Calculated properties

With r2SCAN, we obtain for Cu1 Pd1 Pt1 [I4mm, #107] an imaginary part of the dielectric constant due to interband transitions at 0.5 eV of 93, an imaginary part of the dielectric constant due to interband transitions at 0.75 eV of 60, an imaginary part of the dielectric constant due to interband transitions at 1 eV of 46, an imaginary part of the dielectric constant due to interband transitions at 1.25 eV of 33, an imaginary part of the dielectric constant due to interband transitions at 1.5 eV of 24 and an imaginary part of the dielectric constant due to interband transitions at 2 eV of 18.
Calculations on Se4 Ta3 [C2/m, #12] with r2SCAN yield an electronic DOS at the Fermi energy of 0.42 per eV per atom.
With r2SCAN+rVV10, we obtain for Ag1 Cl4 Na1 Pb1 [Imma, #74] a n(Ag 4d) per atom summed over filled states of 9.9, an occupied Ag 4d band center relative to the valence band maximum of -1.55 eV, a n(Pb 6s) per atom summed over filled states of 2.0, an occupied Pb 6s band center relative to the valence band maximum of -6.23 eV, a n(Pb 6p) per atom summed over filled states of 1.3 and a n(Cl 3p) per atom summed over filled states of 5.6.
With r2SCAN shifted to the HSE06 gap, we obtain for Ag7 Nb1 S6 [P1, #1] a RI at 589 nm (vibration direction 59° from b) of 3.21, a RI at 589 nm (vibration direction 42° from b) of 3.29 and a principal refractive index at 589 nm (15° from a) of 3.39.